Computed values

zinc blende Si0.5Ge0.5 (F-43m, cubic), Ge vacancy defect neighboring Ga on the Si site (VGe–GaSi), an ordered alloy, net spin 1 μB at charge 0 and 2 μB at charge -1; HSE06 (remark: the same atoms are lower as another defect; the spin is unsure); mass-weighted displacement ΔQ between charge states 0 and -1 4.30 amu^½ Å; ΔR_max between charge states 0 and -1 0.25 Å